Simulation summary

ordered Ga<sub>0.875</sub>Al<sub>0.125</sub>As in F-43m, Rh substituting for Al (Rh<sub>Al</sub>), atomically ordered alloy, each species in equilibrium with its pure elemental phase / DFT-HSE06 (remark: a hybrid suits this metal reservoir poorly; not checked against measurements) / ΔE<sub>f</sub>(q = -1) with the Fermi energy at the VBM: 2.92 eV / ΔE<sub>f</sub>(q = -2) with the Fermi energy at the VBM: 4.36 eV